DFT results

[HSE06] HfMo5Ge2 (space group P-4m2): formation energy = -0.2 eV/atom